[r2SCAN on HSE06 geometries] cubic yttrium sesquioxide, Cu-for-Y substitution (CuY), charge +2, spin 1, on the Y site with 6 O at a mean 2.28 Å, about C1 symmetry (remark: a lower, rearranged state exists): summed spin population Σρ(Cu) = 0.02 electrons, summed spin population Σρ(O) = 2.02 electrons, summed spin population Σρ(Y) = -0.04 electrons
[r2SCAN on HSE06 geometries] monoclinic HfO2 (P21/c), In on Hf's site next to interstitial Cu, charge -1, spin 1/2, about C1 symmetry (remark: this charge is never the stable one): summed spin population Σρ(Cu) = 0.27 electrons, summed spin population Σρ(Hf) = 0.36 electrons, summed spin population Σρ(In) = 0.00 electrons, summed spin population Σρ(O) = 0.37 electrons